DFT results

compound & space group & case & functional & remark & substitution energy E$_{sub}$ [eV] \\
\hline
InGa$_6$As$_7$ & Cm & Bi-for-As substitution ($\mathrm{Bi_{As}}$) (site 5 of 7), 1 in 21 & HSE06 & doubtful: it includes the strain energy of another functional's geometry & 1.18 \\
TlGe$_3$SbTe$_5$ & Cm & Bi-for-Te substitution ($\mathrm{Bi_{Te}}$) (site 3 of 5), 1 in 15 & HSE06 & doubtful: it includes the strain energy of another functional's geometry & 1.13 \\